Calculated properties

Ca3Mn2O7 (Cmc21), +3% uniaxial strain along [001], other dimensions held / LDA / largest atomic spin magnetic moment 2.843 Bohr magnetons
gallium phosphide (#42) / rev-vdW-DF2 / lowest zone-center optical phonon frequency (negative if imaginary) -155.9 cm^-1
WO2Cl2 (Pmc21), -2% uniaxial strain along [100] / rev-vdW-DF2 / largest W–ligand distance in the first coordination shell 1.797 Å / mean ε_trans 0.063 %
VNaO2F2 (#11) / r²SCAN / net magnetization 0.00 μB/atom
Sr2Cl2BrI (#160) / GGA-PBE / lattice parameter a 4.827 Å / lattice constant c 31.80 Å / D_calc 3.517 g cm⁻³ / average nearest-neighbour interatomic distance 3.055 Å / shortest Cl–neighbor distance in the first coordination shell 2.938 Å / largest Cl–ligand distance in the first coordination shell 2.943 Å
NbW5 (#65) / r²SCAN / cell volume per atom 16.2 Å³/atom
Ga4AgAu (#31), +1.6% biaxial strain in the (010) plane / GGA-PBEsol / DOS near EF (about ±0.4 eV) 0.330 states/eV per atom / E(ε) − E(0) 3.466 meV/atom / mean in-plane stress σ∥ (positive = tensile) 1.876 GPa
NbTaO5 (#6), -2.25% uniaxial strain along [100] / GGA-PBE (remark: doubtful) / directionally averaged hole effective mass (harmonic mean) 2.227 m_e
CoRuSi2 (#123), at 12 GPa / GGA-PBE / DOS near EF (about ±0.2 eV) 0.431 states/eV per atom
Al2NiRu (#123) / GGA-PBEsol / density of states at the Fermi energy 0.343 states/eV per atom / Fermi velocity averaged over the Fermi surface 5.443 10⁵ m/s
zinc-blende AlP (F-43m), -0.8% uniaxial strain along [110] / GFN1-xTB (tight binding) / E(ε) − E(0) 0.420 meV/atom / uniaxial stress (tension positive) -0.813 GPa
ordered W0.5Mo0.5O2 (#187) / PBE+D3(BJ) / calculated smallest valence-to-conduction band gap at the same k-point 1.287 eV